- monoclinic HfO2 (P21/c), Sc incorporated on the Hf sublattice, charge +1, spin 1, about C1 symmetry, nucleus: O with 3 Hf at 2.05 to 2.20 Å, 4.03 Å from the atom with the most spin: r2SCAN on HSE06 geometries (remark: a lower, rearranged state exists) electric quadrupole interaction constant eQV_zz/h of O-17 -2.29 MHz, Voronoi spin population of the atom 0.120 electrons
- theta-Al2O3, Hf-vacancy pair (Hf_Al–V_Al), charge +1, spin 3/2, on the Al site with 4 O at a mean 1.77 Å and the Al site with 4 O at a mean 1.77 Å, about Cs symmetry, nucleus: O with 1 Al at 1.81 Å and 1 Hf at 1.98 Å, 2.92 Å from the atom with the most spin: r2SCAN on HSE06 geometries (remark: the ground state is unsure) electric quadrupole interaction constant eQV_zz/h of O-17 -12.0 MHz, Voronoi spin population of the atom 0.660 electrons
- monoclinic ZrO2 (P21/c), Ni on Zr's site, charge 0, spin 1, about C1 symmetry, nucleus: O with 3 Zr at 2.05 to 2.20 Å, 4.08 Å from the atom with the most spin: HSE06 hybrid DFT (remark: a lower, rearranged state exists; the sign means little, as η is near 1) electric quadrupole interaction constant eQV_zz/h of O-17 1.10 MHz, asymmetry of the EFG tensor 0.97